Calculated properties

crystal; space group; method; refractive index at long wavelengths; electronic permittivity; refractive index at 589 nm; birefringence at long wavelengths; birefringence at 589 nm; Abbe number
Co3Si2O5(OH)4; P31m; r2SCAN+U+rVV10 shifted to the HSE06 gap; 1.68; 2.82; 1.70; 0.010; 0.006; 49